We ran HSE on the point defect Ru_{Al} in Al₇BN₈ (Cm, No. 8) (ordered-alloy cell, site 4b, N coordination number 4, mean interatomic distance to these N atoms 1.90 Å) and found that its closest ruthenium–nitrogen distance, charge state 0 is 1.97 Å, its Ru dopant offset from the lattice site at q = 0 is 0.25 Å, its closest ruthenium–nitrogen distance, charge state -1 is 2.09 Å, its Ru dopant offset from the lattice site at q = -1 is 0.32 Å, its closest ruthenium–nitrogen distance, charge state -2 is 2.08 Å and its Ru dopant offset from the lattice site at q = -2 is 0.47 Å.